First-principles data

r²SCAN run on amorphous phase of InGaZnO4 (3 K/ps quench), Ga atom (bonded to 4 O; 3.87 Å from the defect) (the lower in coupling of 2 such) at an O vacancy holding one H (charge +1; as H on metal; the missing O was bonded to 2 In and 1 Zn; nearest metals Zn at 1.8 Å, In at 2.1 Å, In at 2.1 Å, Ga at 3.3 Å and Zn at 3.5 Å) (remark: such values missed their lab check; a learned potential made the glass) finished: ⁷¹Ga quadrupole coupling constant (C_Q) = -27.2 MHz, electric field gradient asymmetry parameter = 0.79